DFT results

| formula | space group | case | functional | result |
|---|---|---|---|---|
| GaAsP2 | - | isolated sheet, +1.5% uniaxial strain along a shortest lattice vector | DFT-r2SCAN | computed min. direct gap 0.597 eV |
| SnGeO4 | P321 | on the lattice of SnSiO4 | HSE06@PBE | computed VBM–CBM gap 4.10 eV |